When HfPdAg (I4mm, No. 107) is calculated with r2SCAN+rVV10, the calculated energy band gap is 0.0 eV.